Simulation summary

Antimony-121 Mössbauer spectra of monoclinic TlSb5S8 (Pc) was studied in r²SCAN+rVV10, where its average Mössbauer isomer shift (IS) referenced to InSb equals -5.19 mm/s.
Within r²SCAN, tetragonal MgYLa6 (P4/mmm) is found to have a net spin moment of 0.00 Bohr magnetons per atom.